{"compound": "Ba₃In₂O₅F₂", "space_group": "I4/mmm, no. 139", "system": "(001) facet, F termination above Ba", "method": "r2SCAN", "tensile surface stress averaged over directions [N/m]": 0.5}
{"compound": "Rb5LiO2Te", "space_group": "P4/mmm", "system": "Rb on Li's site", "method": "DD-RSH-CAM", "transition level above valence band (+1/0) [eV]": 1.94, "transition level below conduction band (+1/0) [eV]": 1.66}
{"compound": "Zr₂.₂₅Nb₀.₇₅Zn₃N", "space_group": "Fd-3m, no. 227", "system": "random mixed crystal", "method": "r2SCAN", "volume [Å³ per atom]": 15.3}
{"compound": "monoclinic zirconium dioxide", "space_group": "P2₁/c, no. 14", "system": "Si–Sc complex (Si_Zr–Sc_Zr)", "method": "HSE06", "remark": "some electrons of Sc_Zr–Si_Zr(-2) may be the host's own; some electrons of Sc_Zr–Si_Zr(-3) may be the host's own", "transition level above valence band (-2/-3) [eV]": 5.09, "transition level below conduction band (-2/-3) [eV]": 0.12}
{"compound": "Mn₃Nb(PO₄)₄", "space_group": "P1, no. 1", "system": "(101) facet, 2 O termination above O, from the bulk band edges", "method": "HSE06", "ionization potential [eV]": 7.75}
{"compound": "CaF2", "space_group": "Fm-3m", "system": "O on F's site next to Y on Ca's site", "method": "r2SCAN", "remark": "the host may rearrange around O_F–Y_Ca(+2); the host may rearrange around O_F(+1)", "binding energy (positive if they attract) (O_F(+1) + Y_Ca(+1) → O_F–Y_Ca(+2)) [eV]": -0.45}
{"compound": "ZnTaO3F", "space_group": "P-1", "system": "Li on Zn's site", "method": "r2SCAN with HSE06 band edges", "remark": "further charges may be stable", "unpaired electrons (charge 0)": 1, "unpaired electrons (charge -1)": 0.00}
{"compound": "TbTaO4", "space_group": "C2/c", "system": "interstitial Ta", "method": "r2SCAN with HSE06 band edges", "remark": "further charges may be stable", "emission width at 300 K (hole capture at charge +3) [eV]": 0.58}